First-principles data

Task: estimate the DFT (PBEsol) result for the (11-20) face of BiPd in P6₃/mmc, #194 (d_slab = 4.3 Å).
Answer: E_vac − EF 3.8 eV

Task: estimate the DFT (r2SCAN) result for N substituting for C (next to 3 Mo and 1 Si) in MoSiC2 in P63mc (1 in 16) (remark: doubtful: the average over energy may be far from the value at the Fermi level itself, and can even change the other way).
Answer: mean density of states in a window of roughly ±0.4 eV centred on EF 0.478 states/eV per atom

Task: estimate the DFT (PBE) result for a (001) film of PtAs₂ (approximately 11 Å thick, with Bi on the outermost As sites).
Answer: calculated VBM–CBM gap 0.0 eV

Q: What does DFT (r2SCAN) give for a neutral Cd-on-Na antisite defect in NaCdSb in Pnma, #62 (24-atom simulation cell)?
A: The average outward movement of the atoms coordinating the defect site is -0.009 Å and the maximum host-atom displacement Δr_max is 0.200 Å.

Task: estimate the HSE06@PBE result for SnGeO4 in I-4m2.
Answer: calculated VBM–CBM gap 2.7 eV

Q: What does DFT (PBE) give for N-site C (site 2 of 4) in Al₂TaNbN₄O₂ in P1, #1 (dopant: C, 6.25%)?
A: The M_tot per cell is 1 μB and the maximum local spin moment is 0.389 μB.

Task: estimate the DFT (r2SCAN) result for K-site Na in K₂TaNbO₆ in Fm-3m, #225 (1 out of 8).
Answer: cell length a 7.993 Å and volumetric strain based on volume per atom 0.029 %

Task: estimate the DFT (r2SCAN) result for TaVCN in Cm, #8.
Answer: volume 10 Å^3/atom